First-principles data

When α-Sr2VO4 in I4/mmm (+1% biaxial strain in the (001) plane) is calculated with DFT-PBEsol, the total magnetic moment per atom is 0.12 μB/atom.

When rock-salt gallium(III) phosphide in #225 is calculated with DFT-HSE06, the mean density of states in a window of roughly ±0.2 eV centred on EF is 0.463 states/eV per atom and the mean Fermi speed is 8.518 10⁵ m/s.